Computed values

- tetragonal aluminum arsenate (I4₁md), temperature: 300, grain: 20: Boltzmann equation in r2SCAN mean lattice thermal conductivity at 300 K by the Boltzmann equation in r2SCAN 28.04 W/(m K), lattice thermal conductivity in its worst direction at 300 K by the Boltzmann equation in r2SCAN 26.40 W/(m K), ratio of the best direction's lattice thermal conductivity to the worst's at 300 K by the Boltzmann equation in r2SCAN 1.19, mean width of the phonons, as a share of their frequency, at 300 K by the Boltzmann equation in r2SCAN 0.84 %, share of the lattice thermal conductivity that is tunnelling between modes at 300 K by the Boltzmann equation in r2SCAN 1.74 %, mean lattice thermal conductivity in r2SCAN at 300 K in grains of 20 nm 8.1 W/(m K)